the Al vacancy on Al/Ni-terminated CsCl-type NiAl(211), ideal cut | r2SCAN + transition-state theory with r2SCAN vibrations (remark: this method missed its lab check on pure metals' adatoms; a lower path may exist) | log10 of the surface-defect hopping diffusivity in cm²/s at 300 °C, transverse to [01-1]: -17.1 | log10 of the surface diffusion coefficient for mass transport times layer thickness, δD_s in cm³/s, at 100 °C across [01-1] for the stoichiometric crystal: -43.2 | log10 of the surface diffusion coefficient for mass transport times layer thickness, δD_s in cm³/s, at 300 °C across [01-1] for the stoichiometric crystal: -31.3 | log10 of the surface diffusion coefficient for mass transport times layer thickness, δD_s in cm³/s, at 400 °C across [01-1] for the stoichiometric crystal: -28.0
bare Ir(111) surface, ordered monolayer of the carboxylic acid C19H38O2 (R-COOH → RCOO* + ½ H2, R = octadecyl), 1-molecule cell, 3.93 molecules/nm² | rev-vdW-DF2 | number of gauche torsions along the tails, Ng: 0 per cell | ⟨N_bonds⟩ (molecule–surface): 2 per molecule | mean O_ads–Ir_surf bond length: 2.12 Å
amorphous SiO2 surface with 1.4 free OH/nm², etch step (*O)3SiF + HF(g) → (*O)2SiF2 + *OH (HF breaking the Si-O back bond), cleavage of the 1.66 Å bond of the Si initially coordinated by F at 1.58 Å and O at 1.62, 1.64 and 1.66 Å, cell area 1.45 nm² | HSE06-D3(BJ)//r2SCAN+rVV10 (remark: r2SCAN+rVV10 missed its lab check on barriers; one patch of a glass that a learned potential made; one site of one small amorphous model; the surface is metastable, as it has a lower form) | activation energy from the adsorbed state: 0.87 eV | ΔE‡ measured from the separated reactants: 0.46 eV | reverse activation energy: 2.34 eV
monoclinic HfO2 (space group P2_1/c, No. 14), Ru at the Hf position, charge -1, spin 1/2, about C1 symmetry, nucleus: O with 1 Ru at 2.00 Å and 2 Hf at 2.04 to 2.06 Å, 2.0 Å from the atom with the most spin | HSE06 | principal component of A(¹⁷O) with the smallest absolute value: 3.48 MHz | ¹⁷O A-tensor eigenvalue of intermediate magnitude: 7.56 MHz | ¹⁷O principal hyperfine coupling constant (largest in magnitude): -9.14 MHz | core-polarization contribution to the ¹⁷O isotropic hyperfine coupling constant: 1.50 MHz